compound & system & functional & remark & result \\
\hline
an O vacancy with added N near the interface of Al2O3 on Ge(001) & 0.4 Å into the amorphous Al2O3 from interface 1, the upper (001) face of Ge against Al2O3 & HISS & one site in one model; not checked against measurements & energy of passivation with N2 molecules as the source or sink of atoms (E_F midway between the Ge VBM and CBM, negative if exothermic) -0.08 eV; reaction energy for passivation by NH3 with release of 3/2 H2 (E_F at Ge mid-gap, negative = exothermic) 1.14 eV \\
an O vacancy with added N near the interface of amorphous HfO2 on amorphous In2O3 & 1.0 Å into the amorphous HfO2 from interface 1 & DFT-HSE06 & one site in one model; a lower structure may be missing; the defect moves or rebonds away from this site; includes a wider rearrangement of the stack; not checked against measurements & DFT reaction energy of passivation against N2 molecules, E_F at mid-gap in amorphous In2O3 (negative values exothermic) 0.45 eV; reaction energy for passivating the defect with NH3 and liberating 3/2 H2, Fermi level at the middle of the amorphous In2O3 band gap (exothermic negative) 1.56 eV \\